Calculated properties

compound; symmetry; case; theory; remark; result
(11-20) rhombohedral CGe4 surface; R-3m, #166; 5.6 Å slab; r²SCAN; -; specific surface energy 0.7 J/m^2
monoclinic Al5As6In; C2, #5; neutral vacancy on the As sublattice (next to 4 Al), pure-element reservoirs, 48-atom supercell; MACE-MPA-0+D3(BJ) (machine-learned potential); -; formation energy 3.4 eV
trigonal MoN; P3m1, #156; Ru replacing Mo, site fraction 1/18; MACE-MPA-0 (machine-learned potential); -; substitutional energy 1.8 eV
Pb6S2SeTe3; C2/m; -; PET-MAD-S 1.6 (machine-learned potential); -; "VRH shear modulus G 22.21 GPa; Hill-averaged Young's modulus 57.28 GPa; ν_VRH 0.289; polycrystalline longitudinal sound velocity 3.095 km/s; transverse acoustic velocity vT in polycrystalline form 1.685 km/s; elastic Debye temperature θD 177.6 K"
(110) tetragonal CuNi2Ti surface; P4/mmm, #123; 10.7 Å slab; EAM (force field); -; specific surface energy 1.6 J/m^2
cubic HfMn; Fd-3m, #227; Zr replacing Hf, site fraction 1/12; PBEsol; doubtful; "density of states within about 0.4 eV of the Fermi energy 1.218 states/eV per atom; net spin magnetization integrated over the cell 0.045 μ_B; largest atomic spin magnetic moment 0.542 μ_B"
(110) cubic CrH6K3 surface; Fm-3m, #225; 5.9 Å slab; r²SCAN; -; largest atomic spin magnetic moment 2.319 μ_B
AgPbAsS3; P21/c; (001) surface, 10.8 Å film; HSE12; -; E_vac − E_VBM 6.1 eV
(010) triclinic Cl3CsGa surface; P-1, #2; 6.6 Å slab; HSE06; -; calculated E_gap 5.1 eV
(010) monoclinic N2ScY surface; C2/m, #12; 9.9 Å slab; r²SCAN; -; calculated E_gap 1.0 eV
orthorhombic N2TeZr2; Cmcm, #63; -; r²SCAN; -; cell volume per atom 17 A^3/atom
(100) monoclinic Mo3Nb2W2 surface; C2/m, #12; 14.9 Å slab; HSE03+SOC; -; vacuum work function 3.9 eV
(110) tetragonal Al3Ni4Zn surface; P4/mmm, #123; 4.0 Å slab; HSE06; -; calculated E_gap 0.0 eV
TaMo3Se8; Pm; Fe substituting for Mo (site 3 of 3), 1 in 6; PBEsol; doubtful: it includes the strain energy of another functional's geometry; substitutional energy 1.4 eV
(100) orthorhombic AsCdPSr2 surface; Cmc2_1, #36; 8.7 Å slab; HSE06; -; calculated E_gap 1.0 eV
monoclinic GePt5; C2/m, #12; neutral vacancy on the Pt sublattice (next to 2 Ge and 10 Pt), supercell size: 36 atoms; r²SCAN; -; "average outward displacement of the defect's nearest neighbors -0.057 Å; maximum host-atom displacement Δr_max 0.131 Å"